At the HSE06+D3(BJ) level, AsN2F5 [Immm] shows a softest optical mode frequency at q = 0 (negative if unstable) of -109.6 cm⁻¹.
According to rev-vdW-DF2, PtAuCuZn [Pmmm, no. 47] has a formation enthalpy of -0.3 eV atom⁻¹.
At the vdW-DF3-opt2 level, In4Al2As3Bi3 [P3m1, no. 156] (remark: doubtful: it includes the strain energy of another functional's geometry) shows a formation enthalpy of 0.0 eV atom⁻¹.
According to PBEsol, FrBiN2 [Fd-3m, no. 227] (on the lattice of FrNbN2) (remark: without LO-TO splitting) has a highest Γ-point phonon frequency of 1146 cm⁻¹.
According to WC, MgZr3C [Pm-3m, no. 221] (remark: without LO-TO splitting) has a highest Γ-point phonon frequency of 581 cm⁻¹.
At the LDA level, CO2 [P42/mnm] shows a softest optical mode frequency at q = 0 (negative if unstable) of 125.7 cm⁻¹.
According to PET-MAD-S 1.6 (machine-learned potential), Cs2NaInI4 [P2/m, no. 10] has a mean atomic volume of 46 Å³ per atom.
According to rigid-ion Morse (force field), rutile SnO2 (+1.5% biaxial strain in the (100) plane, other dimensions held) has an energy relative to the unstrained structure of 7.993 meV per atom and an average in-plane normal stress (+ tensile, − compressive) of 6.895 GPa.
At the PBEsol level, ZnTiO3 [Cmc21] shows a softest optical mode frequency at q = 0 (negative if unstable) of 47.39 cm⁻¹, a ⟨ε∞⟩ of 6.087, a lattice thermal conductivity at room temperature, averaged over x, y and z of 2.982 W/(m·K), an orientation-averaged phonon thermal conductivity at room temperature for isotopically pure material of 2.993 W/(m·K) and a long-wavelength refractive index n∞ averaged over polarisation directions of 2.467.
At the optB86b-vdW level, Mo4Si2CN [P-3m1, no. 164] shows a mean atomic volume of 13 Å³ per atom.
At the r2SCAN level, Cd4MgSe4Te [Imm2, no. 44] shows a crystal density of 5.141 g/cm3, an average nearest-neighbour interatomic distance of 2.658 Å, a lattice parameter a of 4.386 Å, a unit-cell edge length b of 4.388 Å, a lattice parameter c of 30.80 Å and a mean bond length between the Cd site and its 4 nearest neighbours of 2.681 Å.
At the rVV10 level, Zr2Sn2PtS10 [P-3m1, no. 164] (remark: without LO-TO splitting) shows a highest Γ-point phonon frequency of 340 cm⁻¹.
According to r2SCAN, Ge2Si [I41/amd] has a mean atomic volume of 22 Å³ per atom.
According to LDA, SrHgAsI [R-3m, no. 166] (remark: doubtful: it includes the strain energy of another functional's geometry) has a formation enthalpy of -1.0 eV atom⁻¹.
At the HSE06 level, BaHfP2 [R-3m] shows a formation enthalpy of -1.3 eV atom⁻¹.
According to BEEF-vdW, Nb3WS8 [R-3m, no. 166] has a formation enthalpy of -0.9 eV atom⁻¹.
According to rSCAN, Cs2Be2PAs [P-6m2, no. 187] has a computed band gap of 0.5 eV.
According to B3LYP, InAl2NP2 [I-4m2] (+2.25% shear strain between [100] and [001]) has a computed band gap of 1.5 eV.
At the HSEsol level, La2S2Se [Immm, no. 71] shows a computed Eg (direct) of 3.008 eV.
According to vdW-DF3-opt1, La2YScO6 [P1, no. 1] has a computed band gap of 4.1 eV.
At the r²SCAN0 level, SrMg5Sb4 [P-3m1, no. 164] shows a computed Eg (direct) of 2.744 eV.
According to OFR2, TiCu2Ge [P4/mmm, no. 123] has a formation enthalpy of -0.2 eV atom⁻¹.
At the PET-MAD-S 1.6+D3(BJ) (machine-learned potential) level, Sc2S3 [P-3m1] shows a mean atomic volume of 21 Å³ per atom.
At the optB88-vdW level, CsKCa2Sb2 [P4mm] shows a mean atomic volume of 41 Å³ per atom.